{"compound": "Nb2C (niobium subcarbide)", "space_group": "P-3m1", "system": "(10-10) facet, 10.9 Å thick film", "method": "GGA-PBE", "work function [eV]": 3.25}
{"compound": "ordered W0.5Mo0.5Si2", "space_group": "C2/m", "system": "(1 0 0) facet, 15.6 Å thick film", "method": "DFT-LDA", "work function [eV]": 4.66}
{"compound": "Co3Se4 (tricobalt tetraselenide)", "space_group": "C2/m", "system": "(0 0 1) facet, 5.4 Å thick film", "method": "GGA-PBE", "work function [eV]": 5.02}
{"compound": "Nb2Cr2CN", "space_group": "P4mm", "system": "(1 1 0) facet, 4.3 Å thick film", "method": "GGA-PBE", "remark": "doubtful", "work function [eV]": 3.84}
{"compound": "RuPt", "space_group": "P-6m2", "system": "(11-20) surface, 5.5 Å film", "method": "GGA-PBEsol", "work function [eV]": 5.02}
{"compound": "TaS2", "system": "sheet", "method": "revPBE", "work function [eV]": 5.81}
{"compound": "TiSSe", "space_group": "P63mc", "system": "two-dimensional crystal, 5L", "method": "vdW-DF2", "work function [eV]": 5.62}
{"compound": "RuOCl2", "space_group": "Immm", "system": "two-dimensional crystal, 2L", "method": "PBE+D3(BJ)", "work function [eV]": 5.69}
{"compound": "L12 Fe3Ga", "space_group": "Pm-3m", "system": "(1 1 1) facet, 4.2 Å thick film", "method": "r2SCAN meta-GGA", "work function [eV]": 4.77}
{"compound": "RhAl3", "space_group": "P4/mmm", "system": "(1 1 0) facet, 8.0 Å thick film", "method": "WC", "work function [eV]": 4.38}
{"compound": "HfZrS3Se", "system": "phosphorus incorporated on the sulfur sublattice (site 1 of 3) in a sheet, dopant: P, 16.7%", "method": "DFT-LDA", "work function [eV]": 6.34}
{"compound": "GaAl2", "system": "(001) film, about 9 Å thick ({111} on the underlying cubic axes), with Cd for the outermost Al", "method": "GGA-PBE", "work function [eV]": 3.81}
{"compound": "delta-tungsten mononitride", "system": "(11-20) facet, 11.4 Å thick film", "method": "DFT-LDA", "work function [eV]": 4.75, "experiment": "WN (phase not stated): work function 5 eV (capacitor top electrode material)"}
{"compound": "Au (gold)", "system": "(111)-oriented slab, roughly 12 Å in thickness, outermost Au sites occupied by Ag", "method": "PW91", "work function [eV]": 4.60}
{"compound": "SnCuO2", "space_group": "P4mm", "system": "sheet, 1 layer", "method": "r2SCAN meta-GGA", "remark": "doubtful", "work function [eV]": 5.20}
{"compound": "C", "system": "B substituting for C in a sheet, 12.5% B", "method": "GGA-PBEsol", "work function [eV]": 5.50}
{"compound": "Ta2NbAl9", "space_group": "C2/m", "system": "(100) surface, 12.7 Å film", "method": "DFT-LDA", "work function [eV]": 4.38}
{"compound": "awaruite (Ni3Fe)", "system": "(1 1 1) facet, 6.1 Å thick film", "method": "GGA-PBE", "work function [eV]": 5.02}
{"compound": "ZrTiN", "space_group": "Pmn21", "system": "(1 0 0) facet, 7.9 Å thick film", "method": "RPBE", "work function [eV]": 3.01}
{"compound": "purple plague (Al2Au)", "system": "(1 1 1) facet, 10.4 Å thick film", "method": "GGA-PBEsol", "work function [eV]": 4.27}
{"compound": "MoReS2Te2", "space_group": "Imm2", "system": "(1 1 0) facet, 5.1 Å thick film", "method": "r2SCAN meta-GGA", "work function [eV]": 4.69}
{"compound": "GeSe2", "system": "Zr substituting for Ge in a sheet, 1 in 12", "method": "GGA-PBE", "work function [eV]": 5.72}
{"compound": "Si3C2Ge", "space_group": "P3m1", "system": "(11-20) surface, 8.1 Å film", "method": "GGA-PBEsol", "work function [eV]": 4.58}
{"compound": "RuRhCoAl3", "space_group": "Amm2", "system": "(0 1 0) facet, 6.2 Å thick film", "method": "GGA-PBEsol", "work function [eV]": 4.83}